Calculated properties

## atomic Cl adsorbed on Ni/Si-terminated NiSi(111) precovered with 0.6 iPr-dad per nm², 1.54 nm² cell, iPr-dad: 1,4-diisopropyl-1,4-diazabutadiene
optB88-vdW//rev-vdW-DF2 results
remark: the same calculation in rev-vdW-DF2 missed its lab check on clean surfaces; the clean surface's cell may differ in width
shift in adsorption energy vs. the clean surface (positive if weaker): -0.08 eV

## gaseous Zr(NMe2)3(OSiH3), name: tris(dimethylamido)(siloxo)zirconium
ωB97X-D3(BJ) results
E_ZPE: 7.478 eV

## O interstitial in amorphous In-Ga-Zn-O (In:Ga:Zn = 3:2:1), site hosting a peroxide anion at net defect charge 0, cation–O distances 1.88 Å (Ga) and 2.26 Å (In) for one atom, 2.10 and 2.24 Å (both In) for the other, electron chemical potential at the CBM, ½O2 reference state
DD-PBE0 results
remark: a learned potential made the glass; not checked against measurements, and a related check on crystals missed; a single hole may be bound too weakly; one site in one model
formation energy of the defect in the -1 charge state: 0.24 eV

## 4H-SiC [P63mc], Si on C's site next to interstitial H, on the quasi-cubic site of C, net spin 1 μB at charge 0 and 0 μB at charge -1, in a metastable form at charge 0
DFT-r2SCAN results
remark: one charge is never the lowest (negative U); such values missed their lab check
emission bandwidth at 0 K for electron capture by a center of charge 0: 0.36 eV
full width at half maximum of the emission band at 0 K for hole capture at charge -1: 0.34 eV

## amorphous Ga-Zn oxide (Ga:Zn = 1:5), Zn atom (bonded to 4 O; 3.39 Å from the defect) at an O vacancy (charge +2; the missing O was bonded to 4 Zn; nearest metals Zn at 2.1 Å, Zn at 2.4 Å, Zn at 2.5 Å, Zn at 2.5 Å and Zn at 3.0 Å)
HSE06 on r²SCAN geometries results
remark: such values missed their lab check; a learned potential made the glass
⁶⁷Zn NMR quadrupolar coupling parameter C_Q: 35.0 MHz

## the reaction Ir(MeCp)(cod)* → Ir(cyclo[C(CH2)CHCHCHCH])(cod)* + H* on Ir(211) precovered with 7.7 NH per nm², 1.82 nm² cell, cod: 1,5-cyclooctadiene
rev-vdW-DF2 results
C-H bond length in the transition state (breaking bond): 1.92 Å
TS imaginary mode frequency with a frozen slab (absolute value): 543 cm^-1
total net Bader charge of the adsorbed species in the TS geometry: -0.14 e
ZPE correction to the forward barrier: -0.21 eV

## α-quartz SiO2 [#154], (S_O + Hf_Si) complex, charge -1, spin 1/2, about C1 symmetry, nucleus: Si with 3 O at 1.64 to 1.66 Å and 1 S at 2.06 Å, 3.03 Å from the atom with the most spin
DFT-HSE06 results
remark: this charge is never the stable one; the isotropic part lacks core polarization
smallest-magnitude principal value of the ²⁹Si hyperfine tensor: -20.6 MHz
²⁹Si hyperfine parameter A_2 (principal values ordered by magnitude): -21.7 MHz
²⁹Si HF tensor principal value A_ii (largest in magnitude): -60.8 MHz

## the reaction Mo(NH)(PF3)3* → Mo(NH)(PF3)2* + PF3* on Mo/N-terminated β-Mo2N(001)
RPBE//rev-vdW-DF2 results
remark: only an estimate, as no saddle converged
E_TS − E_IS, with the adsorbed reactant as initial state: 0.56 eV

## amorphous In-Ga oxide (In:Ga = 1:2), O atom (neighbours Ga at 1.90 Å (which has 5 O), In at 2.04 Å (6 O), In at 2.07 Å (5 O); 3.62 Å from the defect) at an O vacancy (charge 0; the missing O was bonded to 1 In and 2 Ga; nearest metals Ga at 1.4 Å, Ga at 2.0 Å, In at 2.1 Å, Ga at 3.4 Å and Ga at 3.4 Å)
r²SCAN with half a core hole results
remark: such values missed their lab check; a learned potential made the glass
ΔE_onset (O K-edge XAS, relative to the same atom without the defect): -0.29 eV
E_centroid(with defect) − E_centroid(without defect) for the same atom's O K-edge absorption: 0.49 eV

## O-deficient site (V_O) with 2 H added, close to the a-ZrO2/a-SiO2 interface, within non-crystalline ZrO2, 0.3 Å from interface no. 1
DFT-HSE06 results
remark: one site in one model; a metastable level; the passivant doesn't stay bonded at the defect; the defect moves or rebonds away from this site; a nearby site is lower; a lower state of another sort isn't counted; an unsure charge correction; this method missed its lab check
trap energy E_T − E_V for the +4/+3 transition, with respect to the a-ZrO2 valence band: 3.79 eV

## TaSi2 [#180], P bound to the Ta vacancy
r²SCAN+rVV10 on rescaled r²SCAN geometries results
remark: not checked against measurements
log10 of the vacancy-to-host-atom ratio at which half of the phosphorus is trapped at 100 °C: -41.2
log10 of the vacancy-to-host-atom ratio at which half of the phosphorus is trapped at 400 °C: -23.5
log10 of the vacancy-to-host-atom ratio at which half of the phosphorus is trapped at 800 °C: -15.3

## cluster of 4 Al atoms on a MoSe2 monolayer, lowest total energy among the structures sampled, no cluster-surface reaction
rev-vdW-DF2 results
remark: the same calculation in r2SCAN+rVV10 missed its lab check
binding energy per atom relative to isolated adatoms (positive = bound): 0.65 eV
energy required to detach a single atom from the cluster onto the bare surface as an isolated adatom: 1.47 eV
energy per atom relative to the bulk metal: 1.34 eV
cluster binding energy per atom with respect to atoms in vacuum (> 0 if bound): 2.01 eV
energy required to break up into separate 2- and 2-atom clusters on the surface: 1.82 eV

## organosilicate glass (SiCOH) with CH3/Si = 1 (Si22C22O33H66 model), reaction Si-CH3 + H2S → Si-SH + CH4 of one molecule with one Si-CH3 bond, at a typical Si–C linkage of 1.85 Å, target Si bonded to 3 O and 1 C, leaving C to 3 H and 1 Si, with Si–C–X angles of 110°, 111° and 112°
r²SCAN on r²SCAN+rVV10 geometries results
remark: barely checked against measurements; the glass is a bond-switching model; probably about 0.2 eV too low, to judge by coupled cluster on molecules
energy of the transition state with respect to the separated reactants (free molecule and glass): 2.54 eV
E_act with respect to the molecule's most favorable state next to the bond: 2.68 eV

## a-In–Ga–Zn–O with cation ratio In:Ga:Zn = 1:1:2, O atom (of a hydroxyl; neighbours Zn at 2.00 Å (which has 4 O), Zn at 2.03 Å (4 O), Zn at 2.11 Å (4 O); H at 0.986 Å; 0.99 Å from the defect) at interstitial H (charge -1; as a hydroxyl; nearest metals Zn at 2.4 Å, Zn at 2.5 Å, Zn at 2.5 Å, Ga at 2.5 Å and Zn at 2.9 Å)
r²SCAN ΔSCF results
remark: a learned potential made the glass; it may ionize in a larger cell; metals trap two of the electrons, and in HSE06 such forms are almost never as stable as charge +1; without the cell's charged background, about 0.2 eV higher per unit of positive charge
core-electron binding energy shift ΔCEBE of O 1s from the O mean in the defect-free film: 0.67 eV

## Ga2O3 (amorphous), O atom (bonded to 3 Ga; 2.76 Å from the defect) at interstitial H (charge -1; as H on metal; nearest metals Ga at 1.5 Å, Ga at 2.5 Å, Ga at 2.8 Å, Ga at 3.2 Å and Ga at 3.4 Å)
LAK on r²SCAN geometries results
remark: such values missed their lab check; a learned potential made the glass; usually not the lowest form at this charge
¹⁷O quadrupolar coupling constant C_Q: 6.46 MHz

## w-AlN, Pt_Al, charge -2, spin 1/2, about C1 symmetry, nucleus: N with 3 Al at 1.81 to 1.85 Å and 1 Pt at 2.17 Å, 2.17 Å from the atom with the most spin
PBEsol on HSE06 geometries results
¹⁴N isotropic hyperfine coupling constant: 9.80 MHz
nitrogen-14 anisotropic hyperfine parameter (A∥ − a)/2: 5.56 MHz
¹⁴N nuclear quadrupole coupling constant: 2.17 MHz
integrated spin magnetization in the atom's Voronoi volume: 0.112 electrons

## gaseous Co(OMe), name: methoxocobalt
G0W0@ωB97X-D3(BJ)//ωB97X-D3(BJ) results
remark: not checked against measurements; a ground state's spin is unsure; spin-contaminated
negative of the energy of occupied level 7 relative to vacuum, counted from the highest, degenerate levels grouped: 10.4 eV
negative of the energy of occupied level 8 relative to vacuum, counted from the highest, degenerate levels grouped: 10.9 eV
negative of the energy of occupied level 9 relative to vacuum, counted from the highest, degenerate levels grouped: 11.2 eV
negative of the energy of occupied level 10 relative to vacuum, counted from the highest, degenerate levels grouped: 11.9 eV
negative of the energy of occupied level 11 relative to vacuum, counted from the highest, degenerate levels grouped: 14.1 eV
negative of the energy of occupied level 12 relative to vacuum, counted from the highest, degenerate levels grouped: 14.3 eV

## ScAl [#221], freestanding 3.1 nm (110) film, 13-layer slab at 300 K, current in the [1-10] direction
DFT-r2SCAN results
remark: not checked against measurements
ballistic Landauer conductance per unit width at μ − E_F = -0.2 eV: 15.0 G₀/nm
ballistic Landauer conductance per unit width at μ − E_F = -0.1 eV: 14.9 G₀/nm
ballistic Landauer conductance per unit width at μ − E_F = +0.1 eV: 14.9 G₀/nm
ballistic Landauer conductance per unit width at μ − E_F = +0.2 eV: 16.0 G₀/nm

## wurtzite GaN [#186], (H_i + Mn_Ga) complex, most stable configuration of each charge state
DD-r²SCAN results
remark: not checked against measurements
transition level ε(1+/0) measured from the VBM: 1.29 eV
rate of change with pressure of E_T − E_V for the (+1/0) level: 11 meV/GPa
pressure coefficient of the depth of the (+1/0) charge transition level below the conduction band edge: 26 meV/GPa

## thermal Rh ALD on Rh(211) with (ethylcyclopentadienyl)(1,5-cyclooctadiene)rhodium(I) as the precursor and N2H4 as the co-reactant, doses: 10 Pa for 2 s then 100 Pa for 10 s, with 5 s purges, cod: 1,5-cyclooctadiene
a mean-field microkinetic model on r²SCAN+rVV10//rev-vdW-DF2 (worse than guessing on published processes) results
remark: this model missed its lab check; every site acts as a step edge in the model; the precursor already loosens a ligand as it lands; the model has no sink for the precursor's carbon, so any that stays limits growth; the slab's lower magnetic state isn't used
T_min of the ALD window (scan range 50–400 °C): 375 °C

## amorphous phase of Y2Si2O7, one Kr atom, most stable site in a single supercell, center 2.43 Å from the nearest unperturbed host atom, shortest guest–host distance d(Kr–O) = 2.86 Å
r²SCAN+rVV10 results
remark: not checked against measurements; a learned potential made the glass; bonds of the glass change
incorporation energy relative to the isolated gas species (negative if bound): 0.83 eV
change in zero-point energy on dissolution: 0.02 eV

## Zn at the Ru(0001)/bilayer graphene coincidence interface, solute coverage of one atom per 0.82 nm², surface unit cells matched 13:16, relative rotation 13.9°, -1% and -1% strain on graphene
r²SCAN+rVV10 results
remark: not checked against measurements; an idealized interface, with no sites tried inside the graphene
segregation energy at the most stable site, relative to a substitutional site in bulk Ru (negative = favorable segregation): -1.23 eV

## ZB Al0.67Sc0.33N:Zn,O (8.33% of cations replaced by Zn, 8.33% of anions by O), cell and ions relaxed to zero stress, single Al28Sc16Zn4N44O4 SQS cell
DFT-r2SCAN results
remark: the same calculation in HSE06 missed its lab check
theoretical energy gap (counting any defect levels): 2.97 eV

## H–Si(111) (one Si–H bond per top-layer atom), Si atom (in SiH3; bonded to 3 H, and to Si of the surface) of reacted SiH2 (turned into SiH3 (with H from the slab, on Si)), coverage = 0.87/nm2
r²SCAN ΔSCF on r²SCAN+rVV10 geometries results
remark: not checked against measurements; other products may be lower
Si 2p3/2 CLS relative to Si coordinated to 2 H in an isolated SiH2 molecule: -3.46 eV
initial-state term of ΔE_B(Si 2p3/2) relative to Si attached to 2 H in SiH2 gas: -0.60 eV
final-state contribution to the Si 2p3/2 core-level shift relative to Si bonded to 2 H in gas-phase SiH2: -2.86 eV